Simulation summary

Within r2SCAN, FeY₂O₄ (I4/mmm) (P = 2 GPa) is found to have a lattice parameter along the a axis of 3.717 Å, a length of lattice vector c of 12.11 Å, a volumetric mass density of 5.908 g/cm3, an average nearest-neighbor distance of 2.021 Å, a shortest bond length from O to its first coordination sphere of 1.859 Å and a maximum first-shell bond length around oxygen of 2.230 Å.
Within r2SCAN, CoZrSi (Pnma) (biaxial ε_∥ = +1.5%, (100) plane) is found to have a volume of 14.9 Å^3/atom.
NpPSe (P4/nmm) was studied in PET-OMat-S (machine-learned potential), where its bulk elastic modulus equals 73 GPa.
Within PET-OMAD-S (machine-learned potential), HgZn4S2Te3 (R3m) is found to have a volume of 25.5 Å^3/atom.